Formula	Symmetry	Functional	Calculated density [g/cc]	Energy above the convex hull of competing phases [meV/atom]	Cohesion energy [eV per atom]	DOS at E<sub>F</sub> [per eV per atom]	measured
hexagonal Zr<sub>4</sub>Al<sub>3</sub>	P6/mmm, No. 191	PBE	5.34	-40	5.48	0.55	density = 5.3 g/cm³